Calculated properties

| compound | space group | system | method | remark | result |
|---|---|---|---|---|---|
| Ag2HgSnSe2Te2 | C2 | - | PET-OMat-S (machine-learned potential) | - | K_0 37 GPa |
| Sn3Cu7Ni2 | Imm2 | - | r2SCAN | - | formation enthalpy 0.0 eV atom⁻¹ |
| Mg2Cd3Se3Te2 | R3m | - | mBEEF | doubtful: it includes the strain energy of another functional's geometry | formation enthalpy -0.9 eV atom⁻¹ |
| Co3Ag3Mo2 | Amm2 | under uniaxial strain of +1.5% in the [010] direction | PBEsol | - | a 4.303 angstrom; cell length b 5.425 angstrom; c-axis length 9.632 angstrom; ρ 10.23 g/cm³; mean NN distance 2.481 angstrom; minimum first-shell distance around Mo 2.304 angstrom |